1. Se1 Te2 (P1), +0.5% biaxial strain in the (001) plane: r2SCAN+D3(BJ) lowest zone-centre optic mode frequency (negative when imaginary) 46.08 1/cm